Formula & System & Functional & Remark & Result \\
\hline
methylated amorphous SiO2 (a model of SiOCH), with 2.8 Si-CH3 and 1.4 OH per nm² & RuO4 adsorbed on a full inhibitor layer of acetic acid (bound by AcOH + OH* → C2H3O2* + H2O; 0.7 per nm²), 1.45 nm² cell & transition-state theory on r2SCAN+rVV10 & not checked against measurements; one patch of a glass that a learned potential made; the slab may have a lower form; with estimated vibrations & Arrhenius activation energy of molecular desorption at 250 °C 0.50 eV; log10 of the pre-exponential factor for molecular desorption in s⁻¹ at 250 °C 15.4; log10[k$_{des}$,mol (s⁻¹)] at 150 °C 9.5; log10[k$_{des}$,mol (s⁻¹)] at 250 °C 10.6; log10[k$_{des}$,mol (s⁻¹)] at 350 °C 11.4 \\
a-Si$_{3}$N$_{4}$ surface bearing 4.3 NH$_{2}$ groups and 4.3 NH groups per nm² & tricarbonyl(trimethylenemethane)ruthenium adsorbed on a full inhibitor layer of methanesulfonic acid (bound by MeSO3H + NH2* → CH3SO3* + NH3; 3.4 per nm²), 1.16 nm² cell & transition-state theory on HSE06-D3(BJ)//r2SCAN+rVV10 & not checked against measurements; one patch of a glass that a learned potential made; the slab has a lower form; with estimated vibrations & Arrhenius activation energy of molecular desorption at 250 °C 0.57 eV; log10[k$_{des}$,mol (s⁻¹)] at 150 °C 10.8; log10[k$_{des}$,mol (s⁻¹)] at 250 °C 12.1; log10[k$_{des}$,mol (s⁻¹)] at 350 °C 13.0 \\
bare Ru(0001) & 1-hexene adsorbed, 1.01 nm² cell & transition-state theory on optB88-vdW//r2SCAN+rVV10 & not checked against measurements & Arrhenius activation energy of molecular desorption at 250 °C 1.71 eV; log10[k$_{des}$,mol (s⁻¹)] at 150 °C -1.1; log10[k$_{des}$,mol (s⁻¹)] at 250 °C 2.8; log10[k$_{des}$,mol (s⁻¹)] at 350 °C 5.4; log10[k$_{des}$,mol (s⁻¹)] at 450 °C 7.3 \\